Mg$_2$Cd$_3$S$_3$Se$_2$ (R3m, rhombohedral) by r2SCAN -> lowest zone-centre optic mode frequency (negative when imaginary) 26.95 cm^-1